## Zr5C4N in R-3m
r2SCAN results
Fermi-level DOS projected onto Zr 4d orbitals (per eV per Zr atom): 0.18
Fermi-level DOS projected onto C 2p orbitals (per eV per C atom): 0.14
Fermi-level DOS projected onto N 2p orbitals (per eV per N atom): 0.068

## orthorhombic Ir2Sc3Si4 in Pnma
r2SCAN results
Fermi-level DOS projected onto Sc 3d orbitals (per eV per Sc atom): 0.55
Fermi-level DOS projected onto Ir 5d orbitals (per eV per Ir atom): 0.35
Fermi-level DOS projected onto Si 3p orbitals (per eV per Si atom): 0.18

## monoclinic Ga2AgLa2 in C2/m
r2SCAN results
Fermi-level DOS projected onto La 5d orbitals (per eV per La atom): 0.84
Fermi-level DOS projected onto La 4f orbitals (per eV per La atom): 0.097
Fermi-level DOS projected onto Ag 4d orbitals (per eV per Ag atom): 0.066
Fermi-level DOS projected onto Ga 4s orbitals (per eV per Ga atom): 0.016
Fermi-level DOS projected onto Ga 4p orbitals (per eV per Ga atom): 0.61

## K2AgEuCl6 in R-3m
r2SCAN+rVV10 results
Fermi-level DOS projected onto Ag 4d orbitals (per eV per Ag atom): 0.56
Fermi-level DOS projected onto Eu 5d orbitals (per eV per Eu atom): 0.015
Fermi-level DOS projected onto Eu 4f orbitals (per eV per Eu atom): 1.88
Fermi-level DOS projected onto Cl 3p orbitals (per eV per Cl atom): 0.14

## Ba3Al in Cmcm
r2SCAN results
Fermi-level DOS projected onto Ba 5d orbitals (per eV per Ba atom): 0.56
Fermi-level DOS projected onto Al 3p orbitals (per eV per Al atom): 0.69

## rhombohedral GaCuPtBa in R3m
r2SCAN results
Fermi-level DOS projected onto Ba 5d orbitals (per eV per Ba atom): 0.55
Fermi-level DOS projected onto Pt 5d orbitals (per eV per Pt atom): 0.29
Fermi-level DOS projected onto Cu 3d orbitals (per eV per Cu atom): 0.12
Fermi-level DOS projected onto Ga 4s orbitals (per eV per Ga atom): 0.046
Fermi-level DOS projected onto Ga 4p orbitals (per eV per Ga atom): 0.78

## orthorhombic VZrB4 in Pbam
r2SCAN results
Fermi-level DOS projected onto Zr 4d orbitals (per eV per Zr atom): 0.29
Fermi-level DOS projected onto V 3d orbitals (per eV per V atom): 0.65
Fermi-level DOS projected onto B 2p orbitals (per eV per B atom): 0.065

## Y6RhP2S3 in C2/m
r2SCAN results
Fermi-level DOS projected onto Y 4d orbitals (per eV per Y atom): 0.68
Fermi-level DOS projected onto Rh 4d orbitals (per eV per Rh atom): 0.23
Fermi-level DOS projected onto P 3p orbitals (per eV per P atom): 0.074
Fermi-level DOS projected onto S 3p orbitals (per eV per S atom): 0.056